HISS run on CaV2Ga4 (I4/mmm), (101) surface, 8.1 Å film finished: E_vac − E_F = 4.7 eV
DFT-PBEsol run on Ta3B2 (P4/mbm), Nb substituting for Ta (12-fold site), 1 in 24 finished: energy of substitution = 0.0 eV